DFT results

MoIr2 intermetallic (#62); r2SCAN; energy of formation: -0.36 eV/atom